Simulation summary

According to r²SCAN+rVV10, PbYbSnTe3 (#156) has an energy of formation of -0.8 eV/atom. At the rev-vdW-DF2 level, Hf25Te52 (#148) shows an energy of formation of -0.8 eV/atom. At the r2SCAN level, scheelite-type ScVO4 (#88) shows an energy of formation of -3.1 eV/atom. At the r²SCAN+rVV10 level, the (1 0 1) surface of CrThS3 (#62) shows a surface energy of 1.0 J/m2. At the HSE06 level, Na4CaCd3Zr2O10 (#1) shows a volume of 13 Å³/atom. At the PBEsol level, Co2Pd14S7 (#42) shows a calculated band gap of 0.0 eV. According to r²SCAN+rVV10, the (3 3 1) surface of ZrNbFe4 (#216) has a surface energy of 2.9 J/m2. At the r²SCAN+U level, ZnNi2ZrO5 (#63) shows an energy of formation of -1.9 eV/atom. According to r2SCAN, BaSrCa2Si2 (#31) has a density of 3.15 g/cm³, an energy above competing phases of 5 meV/atom and a cohesive energy of 3.42 eV/atom. According to r2SCAN, the (0 1 0) surface of BaAg2Te2O8 (#5) has a surface energy of 0.4 J/m2. At the r2SCAN level, Mo2Mn4Ga3C3 (#63) shows a largest atomic moment of 2.81 μB, a magnetisation of 0.90 T, a size of the spin polarisation at Fermi level of 20 % and a lead of parallel spins over the best other order of 29.3 meV per magnetic atom. At the r2SCAN level, BaPt5In2 (Pnnm) shows a density of 13.71 g/cm³, an energy above competing phases of 15 meV/atom, a cohesive energy of 5.08 eV/atom and a states at Fermi level of 0.42 per eV per atom. At the r²SCAN+U level, Ni3TiO5 (P21/c) shows a density of 5.56 g/cm³ and an energy above competing phases of 29 meV/atom. According to r²SCAN+U+rVV10, NiRuCl6 (#5) has a net moment of 0.0 μB/atom. At the r2SCAN level, Mn20Al3C6 (C2) shows a largest atomic moment of 3.09 μB, a magnetisation of 0.00 T, a size of the spin polarisation at Fermi level of 0.00 % and a lead of parallel spins over the best other order of -77 meV per magnetic atom. According to r²SCAN+U, NiGaF5 (#20) has a largest atomic moment of 1.75 μB, a magnetisation of 0.00 T and a lead of parallel spins over the best other order of -16 meV per magnetic atom.